Simulation summary

1. B2 ScCd: r2SCAN meta-GGA energy of formation -0.33 eV per atom